{"compound": "Zr2ZnN", "space_group": "P6_3/mmc", "system": "substitutional B impurity at the N site, 12.5% B doping", "method": "DFT-r2SCAN", "density of states within about 0.4 eV of the Fermi level [states/eV per atom]": 0.521}